Calculated properties

FeB-type LaSi in Pnma was studied in PBEsol+SOC (remark: doubtful: it includes the strain energy of another functional's geometry), where its ΔHf equals -0.8 eV per atom. In the lab, it shows a formation enthalpy of -130 kJ/mol (298 K).